Formula, Symmetry, System, Functional, Remark, net spin moment [μB/atom]
rock-salt CrN, Fm-3m, "(110) surface, 4.3 Å film", PBE+D2, not the ground state; doubtful, 1.10
FeCu, No. 123, "(110) surface, d_slab = 3.5 Å", GGA-PBE, -, 1.47
TiCu2, -, "slab cut parallel to the (001) plane, ~9 Å thick, indexed on the ordered crystal's axes, outermost Cu replaced by Co", GGA-PBEsol, -, 0.14
tolbachite (CuCl2), No. 12, "2D sheet, layer count 4", PBE0, -, 0.33
Co3NiGe2, No. 6, -, r2SCAN meta-GGA, -, 0.44
MnFe2Co, No. 99, -, GGA-PBEsol, -, 1.96
trirutile Fe2TeO6, -, "(001) surface, d_slab = 13.4 Å", PBE+U, not the ground state, 1.07
Ru3Ga, No. 194, "(0001) surface, d_slab = 8.7 Å", RPBE, -, 0.14
FeCoB2, Pmc21, "(010) surface, 3.9 Å film", GGA-PBEsol, -, 0.77
CuNi3, No. 221, "(111) surface, d_slab = 10.1 Å", GGA-PBE, -, 0.38
MnS2, No. 205, -, r2SCAN meta-GGA, -, 0.33
BaCuF4, Cmc21, "(010) surface, 7.1 Å film", HSE06 hybrid DFT, doubtful, 0.17
NiS, -, "slab cut parallel to the (001) plane, thickness ≈ 14 Å, O substituted for the outermost S", GGA-PBEsol, -, 0.40
TiMo2IrO8, No. 10, -, RPBE, -, 0.00
Ta6Fe7, R-3m, -, optB86b-vdW, -, 0.59
Fe3Co2, No. 69, "(010) surface, d_slab = 5.9 Å", r2SCAN meta-GGA, -, 2.42